Within AM05, V2B (I4/mcm) (at 20 GPa) is found to have a density of states within about 0.2 eV of the Fermi level of 0.572 states/eV per atom.